crystal  space group  case  method  result
ZrTe2  P63mc  nanosheet, 3 layers  r2SCAN+D3(BJ)  average nearest-neighbor distance 2.905 angstrom; thickness excluding van der Waals radii 17.30 angstrom; mean interlayer distance 6.876 angstrom
CuPtTe4  P2/m  -  DFT (LDA)  DOS near E_F (about ±0.4 eV) 0.504 states/eV per atom
In5Ag12Au2  C2/m  (110) surface plane, 13.3 Å film  DFT-PBEsol  surface energy γ 0.88 J m⁻²
ordered Ta0.5Nb0.5Mo  Cmm2  (010) surface plane, 6.9 Å film  DFT-r2SCAN  average nearest-neighbor distance 2.717 angstrom; slab thickness between the outermost nuclei 4.637 angstrom; shortest interatomic distance d_min 2.680 angstrom